DFT results

Task: estimate the r2SCAN result for Y2CoSn6 (space group Cmmm).
Answer: 4d orbital population per Y atom (occupied states) 2.2, occupied Y 4d band center relative to the Fermi level -2.12 eV, 3d orbital population per Co atom (occupied states) 8.1, occupied Co 3d band center relative to the Fermi level -1.23 eV, 5s orbital population per Sn atom (occupied states) 1.4 and occupied Sn 5s band center relative to the Fermi level -7.34 eV

Task: estimate the r2SCAN result for Hf2NiPd3Al2 (space group P3m1).
Answer: 5d orbital population per Hf atom (occupied states) 2.8, occupied Hf 5d band center relative to the Fermi level -2.58 eV, 3d orbital population per Ni atom (occupied states) 8.8, occupied Ni 3d band center relative to the Fermi level -1.99 eV, 4d orbital population per Pd atom (occupied states) 9.2 and occupied Pd 4d band center relative to the Fermi level -4.00 eV

Q: What does r2SCAN+U give for Rb₅UO₅ (space group No. 12)?
A: The 2p orbital population per O atom (occupied states) is 4.8 and the occupied O 2p band center relative to the Fermi level is -3.42 eV.

Q: What does r2SCAN give for HgBeSe₂ (space group No. 115)?
A: The 5d orbital population per Hg atom (occupied states) is 10, the band center ε_5d − E_VBM of occupied Hg states is -6.81 eV, the 4p orbital population per Se atom (occupied states) is 4.7 and the band center ε_4p − E_VBM of occupied Se states is -2.90 eV.

Task: estimate the r2SCAN result for YFe₅Al₇ (space group No. 44).
Answer: 4d orbital population per Y atom (occupied states) 2.4, occupied Y 4d band center relative to the Fermi level -2.44 eV, 3d orbital population per Fe atom (occupied states) 6.8, occupied Fe 3d band center relative to the Fermi level -2.42 eV, 3p orbital population per Al atom (occupied states) 2.3 and occupied Al 3p band center relative to the Fermi level -3.63 eV

Task: estimate the r2SCAN result for Zr4AsP2 (space group Cmcm).
Answer: 3p orbital population per P atom (occupied states) 3.7 and occupied P 3p band center relative to the Fermi level -4.24 eV

Q: What does r2SCAN give for ScTiFeSi₂ (space group No. 12)?
A: The 3p orbital population per Si atom (occupied states) is 3.1 and the occupied Si 3p band center relative to the Fermi level is -3.33 eV.

Task: estimate the r2SCAN result for Sc(TeO₃)F (space group No. 52).
Answer: 3d orbital population per Sc atom (occupied states) 1.1, band center ε_3d − E_VBM of occupied Sc states -3.67 eV, 5s orbital population per Te atom (occupied states) 1.4, band center ε_5s − E_VBM of occupied Te states -7.87 eV, 5p orbital population per Te atom (occupied states) 1.9 and band center ε_5p − E_VBM of occupied Te states -4.22 eV

Q: What does r2SCAN give for La6IrAg5 (space group Cmmm)?
A: The 4d orbital population per Ag atom (occupied states) is 9.7 and the occupied Ag 4d band center relative to the Fermi level is -5.08 eV.

Q: What does r2SCAN give for La₂ZrIr₃Ge₄ (space group No. 115)?
A: The 5d orbital population per Ir atom (occupied states) is 8.1, the occupied Ir 5d band center relative to the Fermi level is -2.79 eV, the 4s orbital population per Ge atom (occupied states) is 1.4, the occupied Ge 4s band center relative to the Fermi level is -9.05 eV, the 4p orbital population per Ge atom (occupied states) is 2.8 and the occupied Ge 4p band center relative to the Fermi level is -3.36 eV.

Task: estimate the r2SCAN result for YMg₂GaGe₂ (space group No. 26).
Answer: 4d orbital population per Y atom (occupied states) 2.2, occupied Y 4d band center relative to the Fermi level -2.69 eV, 4s orbital population per Ga atom (occupied states) 1.2, occupied Ga 4s band center relative to the Fermi level -6.55 eV, 4p orbital population per Ga atom (occupied states) 2.2 and occupied Ga 4p band center relative to the Fermi level -4.02 eV

Q: What does r2SCAN give for NiPdSe3 (space group P21/m)?
A: The 3d orbital population per Ni atom (occupied states) is 8.8, the occupied Ni 3d band center relative to the Fermi level is -2.18 eV, the 4d orbital population per Pd atom (occupied states) is 9.0, the occupied Pd 4d band center relative to the Fermi level is -3.00 eV, the 4p orbital population per Se atom (occupied states) is 4.3 and the occupied Se 4p band center relative to the Fermi level is -3.95 eV.

Q: What does r2SCAN give for Ba₃Bi₂ThO₉ (space group No. 164)?
A: The 6d orbital population per Th atom (occupied states) is 1.6, the occupied Th 6d band center relative to the Fermi level is -4.47 eV, the 5f orbital population per Th atom (occupied states) is 0.8, the occupied Th 5f band center relative to the Fermi level is -3.48 eV, the 2p orbital population per O atom (occupied states) is 5.0 and the occupied O 2p band center relative to the Fermi level is -3.65 eV.

Task: estimate the r2SCAN+U result for double perovskite Pb₂MnWO₆ (space group No. 62).
Answer: 5d orbital population per W atom (occupied states) 3.0, band center ε_5d − E_VBM of occupied W states -5.32 eV, 2p orbital population per O atom (occupied states) 5.0 and band center ε_2p − E_VBM of occupied O states -3.48 eV

Q: What does r2SCAN give for ScCuAg (space group P4/nmm)?
A: The 3d orbital population per Sc atom (occupied states) is 2.0, the occupied Sc 3d band center relative to the Fermi level is -2.00 eV, the 3d orbital population per Cu atom (occupied states) is 9.7, the occupied Cu 3d band center relative to the Fermi level is -3.22 eV, the 4d orbital population per Ag atom (occupied states) is 9.8 and the occupied Ag 4d band center relative to the Fermi level is -5.29 eV.

Task: estimate the r2SCAN+rVV10 result for KMgAs (space group No. 129).
Answer: 3p orbital population per K atom (occupied states) 6.0, band center ε_3p − E_VBM of occupied K states -14.38 eV, 4s orbital population per As atom (occupied states) 1.8, band center ε_4s − E_VBM of occupied As states -9.55 eV, 4p orbital population per As atom (occupied states) 4.9 and band center ε_4p − E_VBM of occupied As states -1.40 eV

Task: estimate the r2SCAN result for LaScO₂Te (space group No. 63).
Answer: 5d orbital population per La atom (occupied states) 1.5, band center ε_5d − E_VBM of occupied La states -3.77 eV, 4f orbital population per La atom (occupied states) 0.2, band center ε_4f − E_VBM of occupied La states -2.79 eV, 3d orbital population per Sc atom (occupied states) 1.2 and band center ε_3d − E_VBM of occupied Sc states -4.15 eV

Task: estimate the r2SCAN+rVV10 result for Y2MgSe4 (space group Fd-3m).
Answer: 4d orbital population per Y atom (occupied states) 1.7, 4p orbital population per Se atom (occupied states) 4.9 and band center ε_4p − E_VBM of occupied Se states -1.72 eV

Q: What does r2SCAN give for ScHfAu₂Ga₂ (space group No. 187)?
A: The 4s orbital population per Ga atom (occupied states) is 1.2, the occupied Ga 4s band center relative to the Fermi level is -6.90 eV, the 4p orbital population per Ga atom (occupied states) is 2.7 and the occupied Ga 4p band center relative to the Fermi level is -2.99 eV.

Q: What does r2SCAN give for La2Rh3CuP4 (space group P-4m2)?
A: The 5d orbital population per La atom (occupied states) is 2.3, the occupied La 5d band center relative to the Fermi level is -3.11 eV, the 4f orbital population per La atom (occupied states) is 0.2, the occupied La 4f band center relative to the Fermi level is -2.05 eV, the 4d orbital population per Rh atom (occupied states) is 8.3 and the occupied Rh 4d band center relative to the Fermi level is -3.15 eV.

Q: What does r2SCAN give for Fe3ZnSb12 (space group R-3)?
A: The 3d orbital population per Fe atom (occupied states) is 7.0, the occupied Fe 3d band center relative to the Fermi level is -2.11 eV, the 3d orbital population per Zn atom (occupied states) is 9.9, the occupied Zn 3d band center relative to the Fermi level is -7.69 eV, the 5s orbital population per Sb atom (occupied states) is 1.7 and the occupied Sb 5s band center relative to the Fermi level is -9.43 eV.

Task: estimate the r2SCAN result for ScVSn (space group No. 129).
Answer: 3d orbital population per Sc atom (occupied states) 1.8, occupied Sc 3d band center relative to the Fermi level -1.52 eV, 3d orbital population per V atom (occupied states) 3.9, occupied V 3d band center relative to the Fermi level -1.34 eV, 5s orbital population per Sn atom (occupied states) 1.4 and occupied Sn 5s band center relative to the Fermi level -7.88 eV

Task: estimate the r2SCAN result for In₂Sn₄Bi (space group No. 65).
Answer: 5p orbital population per Sn atom (occupied states) 2.3, occupied Sn 5p band center relative to the Fermi level -3.19 eV, 6s orbital population per Bi atom (occupied states) 1.9, occupied Bi 6s band center relative to the Fermi level -10.88 eV, 6p orbital population per Bi atom (occupied states) 3.0 and occupied Bi 6p band center relative to the Fermi level -2.87 eV

Q: What does r2SCAN+rVV10 give for Cs₂NaSb (space group No. 194)?
A: The 5p orbital population per Cs atom (occupied states) is 6.0, the band center ε_5p − E_VBM of occupied Cs states is -9.57 eV, the 5s orbital population per Sb atom (occupied states) is 1.8, the band center ε_5s − E_VBM of occupied Sb states is -7.15 eV, the 5p orbital population per Sb atom (occupied states) is 4.7 and the band center ε_5p − E_VBM of occupied Sb states is -0.35 eV.